DFT results

According to r²SCAN+SOC, Sb-site Si in half-Heusler ZrRuSb (1 of 8 replaced) has a substitution energy E_sub of 0.99 eV.
At the PBEsol level, the YSc5S6 (010) surface (C2/m) (11.0-Å-thick slab) shows a surface energy σ of 1.10 J m-2.
At the SevenNet-l3i5 (machine-learned potential) level, Mg2LaPt (Cmcm) shows a volume of 23.7 Å^3/atom.
At the rVV10 level, molybdenum dichloride dioxide (MoO2Cl2) (Cc) shows a calculated smallest direct gap of 1.992 eV.